Computed values

| formula | case | functional | remark | net Ru atom uptake per ALD cycle at 200 °C [atoms/nm²] | net Ru atom uptake per ALD cycle at 300 °C [atoms/nm²] | net Ru atom uptake per ALD cycle at 400 °C [atoms/nm²] |
|---|---|---|---|---|---|---|
| thermal ALD of Ru on Ru(101̄5) using Ru(tmm)(CO)₃ and O₂ | doses: 10 Pa for 2 s then 100 Pa for 10 s, with 5 s purges, tmm: trimethylenemethane | a mean-field microkinetic model on optB88-vdW//rev-vdW-DF2 (worse than guessing on published processes) | this model missed its lab check; every site acts as a step edge in the model; the precursor already loosens a ligand as it lands; the model has no sink for the precursor's carbon, so any that stays limits growth; saturation is unsure, as dense layers rebuild the surface; self-limited growth | 5.8 | 7.0 | 5.9 |